Computed values

Calculations on ordered In$_{0.75}$Ga$_{0.25}$Te$_{0.25}$Se$_{0.75}$ [R3m, #160] with PBEsol+D3(BJ) (remark: doubtful: it includes the strain energy of another functional's geometry) yield an E$_{form}$ of -0.37 eV per atom.

With r²SCAN, we obtain for RhMn$_{5}$ [Cmmm, #65] an E$_{form}$ of -0.22 eV per atom.

Calculations on In$_{9}$Ir$_{2}$Sr [P6/mmm, #191] with MACE-MPA-0 (machine-learned potential) yield an E$_{form}$ of -0.23 eV per atom.

Calculations on SrAg2S2 [I41/amd] with r²SCAN yield an E$_{form}$ of -1.06 eV per atom.

Calculations on LaBiTe [P4/nmm] with r²SCAN yield an E$_{form}$ of -1.43 eV per atom.

With PET-OMat-S (machine-learned potential), we obtain for ordered CdS$_{0.2}$Se$_{0.6}$Te$_{0.2}$ [R3m, #160] an E$_{form}$ of -0.43 eV per atom.

With LDA, we obtain for ordered Zr$_{0.2}$Ti$_{0.8}$S$_{2}$ [P$\bar{3}$m1, #164] an E$_{form}$ of -1.62 eV per atom.

Calculations on Cu$_{3}$Ga$_{3}$SeS$_{5}$ [P31m, #157] with r²SCAN+D3(BJ) (remark: doubtful: it includes the strain energy of another functional's geometry) yield an E$_{form}$ of -0.54 eV per atom.

Calculations on RhPt$_{4}$CrP [P4/mmm, #123] with PBEsol yield an E$_{form}$ of -0.31 eV per atom.

Calculations on ZrNb$_{2}$Ba$_{3}$O$_{9}$ [P$\bar{3}$m1, #164] with vdW-DF-cx (remark: doubtful: it includes the strain energy of another functional's geometry) yield an E$_{form}$ of -3.41 eV per atom.

With r²SCAN, we obtain for Ni$_{6}$PdPtSi$_{4}$ [Pm, #6] an E$_{form}$ of -0.53 eV per atom.

With PBEsol, we obtain for BaCoNi3O8 [R-3m] an E$_{form}$ of -1.28 eV per atom.

Calculations on HfCaN$_{2}$ [I4$_{1}$/amd, #141] with r²SCAN yield an E$_{form}$ of -1.70 eV per atom.

Calculations on iron distannide [Fddd, #70] with PBEsol yield an E$_{form}$ of -0.03 eV per atom.

Calculations on Zn$_{2}$AgMgTe$_{4}$ [Ama2, #40] with vdW-DF-cx (remark: doubtful: it includes the strain energy of another functional's geometry) yield an E$_{form}$ of -0.33 eV per atom.

Calculations on Mo$_{2}$WTiSi$_{2}$Ge$_{6}$ [Imm2, #44] with MACE-MPA-0 (machine-learned potential) yield an E$_{form}$ of -0.20 eV per atom.

Calculations on ZrNbB$_{2}$ [Amm2, #38] with MACE-MPA-0 (machine-learned potential) yield an E$_{form}$ of -0.73 eV per atom.

Calculations on Bi$_{2}$Fe$_{2}$Ra [I4/mmm, #139] with MS-PBEl (remark: doubtful: it includes the strain energy of another functional's geometry) yield an E$_{form}$ of 0.02 eV per atom.

Calculations on Zn$_{2}$Ba$_{3}$O$_{5}$ [Immm, #71] with BEEF-vdW (remark: doubtful: it includes the strain energy of another functional's geometry) yield an E$_{form}$ of -2.10 eV per atom.

Calculations on Bi2CN2O2 [P-3m1] with MACE-MPA-0 (machine-learned potential) yield an E$_{form}$ of -0.63 eV per atom.

Experimentally, Ga2O3 (C2/m) has a formation enthalpy of -1089.1 kJ/mol (monoclinic, 298 K). With LDA, we obtain for β-gallium(III) oxide (remark: doubtful: it includes the strain energy of another functional's geometry) an E$_{form}$ of -2.20 eV per atom.

Calculations on Bi$_{3}$FeO$_{7}$ [C222$_{1}$, #20] with rMS-RPBEl (remark: not the ground state) yield an E$_{form}$ of -0.92 eV per atom.

With r²SCAN+SOC, we obtain for Ca2Pt2GaSn3 [Cm] (remark: doubtful: it includes the strain energy of another functional's geometry) an E$_{form}$ of -0.78 eV per atom.

Calculations on MgPbSe$_{2}$ [P4/mmm, #123] (P-1 order with 67% unlike pairs) with GAM (remark: doubtful: it includes the strain energy of another functional's geometry) yield an E$_{form}$ of -0.40 eV per atom.